Simulation summary

DFT-HSE06 run on Zn₃NiY (P2₁/m), (001) slab, 13.0 Å thick film (remark: doubtful: it includes the strain energy of another functional's geometry) finished: surface energy σ = 1.20 J/m2
optPBE-vdW run on NiRh₅Ir₄ (P4/mmm), (110) slab, 7.6 Å thick film finished: average DOS within approximately ±0.2 eV of the Fermi level = 1.784 states/eV per atom, largest on-site spin moment = 0.002 Bohr magnetons
DFT-HSE06 run on Mg15PTe16 (R3m) finished: calculated largest energy gap near the Fermi level = 1.310 eV, calculated energy gap between occupied and unoccupied states = 1.310 eV, largest on-site spin moment = 0.486 Bohr magnetons
GW (G0W0@r2SCAN) run on B4 magnesium selenide finished: calculated largest energy gap near the Fermi level = 4.315 eV, calculated energy gap between occupied and unoccupied states = 4.315 eV; vs observed: MgSe (zincblende, F-43m): band gap 4.0 eV
DFT-HSE06 run on Cs3RbAu4O4 (Imm2) finished: Debye temperature from elastic constants = 132.7 K
WC run on TiVS3 (P21/m), (010) surface, 9.7 Å film (remark: doubtful: it includes the strain energy of another functional's geometry) finished: surface energy σ = 1.02 J/m2
DFT-HSE06 run on YSeF (yttrium selenide fluoride) (P6₃/mmc), (112̄0) slab, 9.9 Å thick film finished: electron affinity (EA) = 3.94 eV
DFT-HSE06 run on Al₄CuPt (C2/m), (100) slab, 20.2 Å thick film (remark: doubtful: it includes the strain energy of another functional's geometry) finished: surface energy σ = 1.34 J/m2